Formula & Space group & Theory & Result \\
\hline
Mo1 V6 W3 & P2$_1$/m & GGA-PBEsol & mass density 11.38 g/cm^3; energy relative to the most stable decomposition products 5 meV/atom; DOS at E$_F$ 1.09 per eV per atom \\
SrLa4H10 & R-3m & r²SCAN & cell volume per atom 15.4 Å³ per atom \\
Hf1 O4 Zn2 & C2/m & r2SCAN+rVV10 & mass density 7.14 g/cm^3; energy relative to the most stable decomposition products 79 meV/atom; atomization energy per atom 5.59 eV atom⁻¹ \\
Sr3ZnTa2O9 & P-3m1 & r²SCAN & K$_0$ 162 GPa \\